Q: What does GGA-PBE give for La3Ni3Zn (space group Cmcm)?
A: The atomic volume is 21.3 Å^3/atom.

Q: What does GGA-PBE give for HfWO5 (space group Pmn2_1)?
A: The calculated Eg (direct) is 0.868 eV.

Task: estimate the AM05 result for Si5C3Ge2 (space group R3m) (remark: doubtful: it includes the strain energy of another functional's geometry).
Answer: heat of formation 0.81 eV per atom

Task: estimate the r²SCAN result for W3Ge2Si4 (space group Cm) ((100) in-plane biaxial strain of +0.75%).
Answer: strain energy 2.518 meV atom⁻¹ and mean in-plane stress (negative in compression) 3.957 GPa

Q: What does GGA-PBEsol give for ZnO (space group F-43m) ((110) biaxial strain, ε∥ = -4.5%, ε⊥ = 0)?
A: The strain energy is 53.84 meV atom⁻¹ and the mean in-plane stress (negative in compression) is -17.13 GPa.

Task: estimate the GGA-PBE result for fluorite-type CoSi2 (space group Fm-3m) (-0.5% [111] uniaxial strain) (remark: without LO-TO splitting).
Answer: ω_max(Γ) 334 cm-1

Q: What does GGA-PBE give for Ga5PAs4 (space group R3m)?
A: The unit-cell edge length a is 4.030 Å, the unit-cell parameter c is 49.34 Å, the density is 4.876 g/cm^3, the mean nearest-neighbour distance is 2.454 Å, the smallest first-neighbour distance of phosphorus is 2.389 Å and the maximum distance from P to its first-shell neighbors is 2.443 Å.

Task: estimate the DFT-LDA result for B2 RuAl (-1.5% [001] uniaxial strain) (remark: without LO-TO splitting).
Answer: ω_max(Γ) 330 cm-1